* GdPd₂Si (Pnma, No. 62): GGA-PBEsol softest optical mode frequency at q = 0 (negative if unstable) 53.82 1/cm
* Ba₂AuN₂ (C2/c, No. 15): GGA-PBEsol softest optical mode frequency at q = 0 (negative if unstable) 16.97 1/cm